Simulation summary

Within r2SCAN, the B_Be defect in wurtzite BeO (space group P63mc) (net charge +1 e) is found to have a distance from B to O (the 3 nearest O) of 1.51 Å, a stretching force constant between B and O (the 3 nearest O) of 7.4 eV/Å², a distance from B to O (the 4th nearest O) of 1.51 Å and a stretching force constant between B and O (the 4th nearest O) of 7.0 eV/Å².
Within HSE06, the B_Mg defect in MgO (net charge -1, off-centre B in the optimised geometry) is found to have a distance from B to O (the nearest O among the neighbors of B and of its starting site) of 1.37 Å, a stretching force constant between B and O (the nearest O among the neighbors of B and of its starting site) of 24.7 eV/Å², a distance from B to O (the 2nd to 5th nearest O among the neighbors of B and of its starting site) of 2.36 Å, a stretching force constant between B and O (the 2nd to 5th nearest O among the neighbors of B and of its starting site) of 1.2 eV/Å², a distance from B to O (the 6th nearest O among the neighbors of B and of its starting site) of 2.90 Å and a stretching force constant between B and O (the 6th nearest O among the neighbors of B and of its starting site) of 1.3 eV/Å².
B on In's site in bixbyite In2O3 (space group Ia-3) (C2-symmetric In site, neutral, B relaxed off the site, like an interstitial beside a vacancy) was studied in HSE06, where its distance from B to O (the 5th nearest O among the neighbors of B and of its starting site) equals 3.11 Å, its stretching force constant between B and O (the 5th nearest O among the neighbors of B and of its starting site) equals -0.7 eV/Å², its distance from B to O (the 6th nearest O among the neighbors of B and of its starting site) equals 3.43 Å and its stretching force constant between B and O (the 6th nearest O among the neighbors of B and of its starting site) equals -0.6 eV/Å².